{"formula": "KMgSb", "sg": "P4/nmm, #129", "xc": "HSE06 hybrid DFT", "computed energy band gap [eV]": 1.9}
{"formula": "NiMn2Te4", "sg": "P21/c", "xc": "HSE06 hybrid DFT", "computed energy band gap [eV]": 1.7}
{"formula": "InRhVO6", "sg": "Pmmn, #59", "xc": "r2SCAN meta-GGA", "computed energy band gap [eV]": 0.0}
{"formula": "Rb2K2ZrPo4", "sg": "P-42c, #112", "xc": "r2SCAN meta-GGA", "computed energy band gap [eV]": 2.4}
{"formula": "antifluorite Li2S", "sg": "Fm-3m, #225", "xc": "r2SCAN meta-GGA", "computed energy band gap [eV]": 3.9}
{"formula": "CaB2O4", "sg": "Pbcn, #60", "xc": "DD-r²SCANH", "computed energy band gap [eV]": 9.2}
{"formula": "Mn2FeN2", "sg": "I4/mmm", "xc": "r2SCAN meta-GGA", "computed energy band gap [eV]": 0.0}
{"formula": "Y9Sb7O24", "sg": "R3m, #160", "xc": "HSE06 hybrid DFT", "computed energy band gap [eV]": 3.9}
{"formula": "Bi2CuCoO6", "sg": "P21/m, #11", "xc": "HSE06+D3", "computed energy band gap [eV]": 1.5}
{"formula": "BaFe2TeO6", "sg": "Cmc21, #36", "xc": "r2SCAN meta-GGA", "computed energy band gap [eV]": 1.9}
{"formula": "SrCd2O3", "sg": "Immm, #71", "xc": "HSE06 hybrid DFT", "computed energy band gap [eV]": 2.0}
{"formula": "SrSc2TiS6", "sg": "P21/c, #14", "xc": "r2SCAN meta-GGA", "computed energy band gap [eV]": 1.3}